{"formula": "211 MAX phase vanadium aluminum carbide", "case": "single-crystalline, (10-10) top surface, in-plane current with I ⟂ [-12-10], specularity parameter p = 0 at all surfaces", "xc": "r2SCAN + a Boltzmann size-effect model", "remark": "not checked against measurements; its bulk resistivity comes from a calculation that missed its lab check", "square-wire resistivity at 295 K (5 nm wide) [μΩ cm]": 134, "square-wire resistivity at 295 K (10 nm wide) [μΩ cm]": 96.7, "square-wire resistivity at 295 K (20 nm wide) [μΩ cm]": 78.1}
{"formula": "reactant complex (RC) for the ligand-exchange reaction Zn(C2H5)2 + Al(CH3)3 → Zn(C2H5)(CH3) + Al(C2H5)(CH3)2 in the gas phase", "case": "spin-zero state", "xc": "PW6B95-D3(BJ)//ωB97X-D3(BJ)", "remark": "not checked against measurements", "enthalpy at 298 K relative to the separated reactants [kJ/mol]": -44.9}
{"formula": "the second transition state in the aqueous cleavage of the Si-N bond of Si(NHSiH3)2F-NHSiH3 (a cluster model of silicon nitride) by HF with HCl", "case": "3 further explicit waters, etchant at 1 mol/L, its parts already together, associative path; at this point: H transfer", "xc": "ωB97M-V/SMD//B3LYP-D4", "Si-N Wiberg bond order (bond to the leaving group)": 0.54, "intrinsic atomic orbital charge on the central Si [e]": 1.85, "intrinsic atomic orbital charge on the leaving N [e]": -0.93}
{"formula": "bare TiN(100) surface", "case": "reaction Ru(dmbd)(CO)3 → Ru(dmbd)(CO)2* + CO* (Ru(dmbd)(CO)3 = tricarbonyl(2,3-dimethylbutadiene)ruthenium) at a full inhibitor layer of acetylacetone (enol) (bound by Hacac → C5H7O2* + ½ H2; 3.4 per nm²), less one molecule per cell,, lateral cell area: 1.78 nm²", "xc": "r2SCAN+rVV10", "Bader charge of the reacting Ti atom at the transition state [e]": 1.90, "Bader charge of the reacting N atom at the transition state [e]": -1.69, "Bader charge of the reacting Ru atom at the transition state [e]": 0.75, "Bader charge of the reacting C atom at the transition state [e]": 0.81}
{"formula": "clean Si(100)-p(2×2) surface with asymmetric dimers", "case": "O atom (bonded to C, and to Si of the surface) of intact adsorbed hexafluoroacetylacetone (enol), surface coverage 0.85 nm⁻²", "xc": "PBEsol ΔSCF on r2SCAN+rVV10 geometries", "remark": "not checked against measurements", "core-level O 1s binding-energy shift (relative to O bonded to C in gaseous Hhfac) [eV]": -1.48}
{"formula": "beta-Si3N4", "sg": "P63/m", "case": "O on N's site, on the N site with 3 Si neighbours at a mean 1.73 Å, net spin 0 μB at charge +1 and 1 μB at charge 0", "xc": "DD-r2SCAN", "remark": "one charge is never the lowest (negative U); such values missed their lab check", "relaxation energy (charge +1, from the geometry of charge 0) [eV]": 2.78}
{"formula": "step in which adsorbed CH3NCCH2 and adsorbed O react to give adsorbed CH2CNCH2 and adsorbed OH on Cu(111)", "xc": "RPBE//rev-vdW-DF2", "remark": "not checked against measurements", "reaction energy (each species adsorbed separately) [eV]": -0.26}
{"formula": "cubic SiGe", "sg": "F-43m, No. 216", "case": "lattice Ge atom given an initial recoil energy, 24.8 eV transferred to an atom coordinated to 4 Si, single event, 144 atoms per cell, 0 K, initial momentum along [0.75 0.4 1], 54° off the direction to a bonded atom, Ge lying 3.7 Å downrange at a lateral offset of 1.3 Å", "xc": "r2SCAN molecular dynamics", "remark": "may depend on the cell's size, as an interstitial ended nearer an image of its vacancy", "number of vacant Ge sites left": 0.00, "number of vacant Si sites left": 1, "number of atoms left out of place (interstitial, shifted or on another element's site)": 3, "number of atoms that took a like atom's site": 0.00, "final distance of the struck atom from its site [Å]": 7.2}
{"formula": "5-atom Pt cluster on the bare m-HfO2(-111) surface", "case": "prior to any reaction with the substrate", "xc": "rev-vdW-DF2", "remark": "the same calculation in r2SCAN+rVV10 missed its lab check; the flat form isn't level", "energy of the heaped or upright form less the flat-lying form [eV]": -0.65}
{"formula": "α-cristobalite SiO2(101) with 4.9 single silanols per nm²", "case": "Mg atom (in C5H5Mg; bonded to 5 C, and to 2 O of the surface) of the adsorbed product of the step O-H* + MgCp2 → O-Mg(C5H5)* + CpH, coverage 0.61 per nm²", "xc": "r2SCAN ΔSCF on r2SCAN+rVV10 geometries", "remark": "its lab check passed, but had no case like this; its calibration, in a metal, may not carry over; the product may have lower forms", "core-level Mg 2p3/2 binding energy (from the vacuum level of the adsorbate-free surface, calibrated to one measured line) [eV]": 56.48}
{"formula": "initially bare amorphous-phase InGaZnO4 after a surface uptake of 3.4 × 10¹⁴ H atoms/cm²", "case": "reaction H(g) → H(surface), lateral cell area of 1.16 nm²", "xc": "rev-vdW-DF2//r2SCAN+rVV10", "remark": "not checked against measurements; a rebuilt layer, which a real surface needn't reach; one patch of a glass that a learned potential made", "mean reaction energy (from zero up to this coverage) [eV]": -3.27}
{"formula": "free-standing wurtzite (P6_3mc) ZnO(11-20) slab with 10 cation layers", "case": "surface substitution 3 O → 2 N, coverage 1 per 29 Å² on each side", "xc": "r2SCAN+rVV10", "remark": "not checked against measurements", "polar displacement in the film's middle as a share of the bulk's (along the bulk's direction) [%]": 101, "polar displacement of the cations relative to the anions in the film's middle (in-plane magnitude) [Å]": 0.628, "polar displacement of the cations relative to the anions in the film's middle (out-of-plane magnitude) [Å]": 0.000}